DD-RSH-CAM run on hexagonal La2O3 [P-3m1], C on O's site, on the 1a site with 6 La + 6 O neighbours at a mean 2.94 Å finished: distance from the C atom to its nearest neighbour, La (charge 0) = 2.79 Å, displacement of the C atom from the lattice site (charge 0) = 0.00 Å, distance from the C atom to its nearest neighbour, La (charge -1) = 2.73 Å, displacement of the C atom from the lattice site (charge -1) = 0.00 Å, distance from the C atom to its nearest neighbour, La (charge -2) = 2.67 Å, displacement of the C atom from the lattice site (charge -2) = 0.00 Å